{"compound": "transition state of the gas-phase ligand exchange Ni(Me-amd)2 + BH3 → NiH(Me-amd) + BH2N(C(CH3)(NCH3))(CH3)", "system": "singlet path, step 1 of 2; Me-amd: N,N'-dimethylacetamidinate", "method": "ωB97X-D3(BJ)", "remark": "spin-contaminated", "interatomic distance R(Ni-N) for the bond cleaved during the reaction [Å]": 1.96, "MBO of the Ni–N bond that breaks in the reaction": 0.70, "interatomic distance R(B-H) for the bond cleaved during the reaction [Å]": 1.26, "MBO of the B–H bond that breaks in the reaction": 0.76, "r(Ni–H) for the bond made in the reaction [Å]": 1.83, "Mayer bond order (MBO) of the Ni–H bond created during the reaction": 0.24}